First-principles data

| Compound | Symmetry | System | Functional | Lattice constant a [Å] | Unit cell dimension c [Å] | Density ρ [g/cm³] | ⟨d_NN⟩ [Å] | Minimum distance from Mn to its nearest neighbors [Å] | Distance from Mn to its farthest first-shell neighbor [Å] |
|---|---|---|---|---|---|---|---|---|---|
| manganese zinc oxide MnZnO₂ | #156 | ε_biax = -3% in the (0001) plane | DFT (PBEsol) | 3.191 | 5.502 | 5.213 | 1.972 | 2.000 | 2.022 |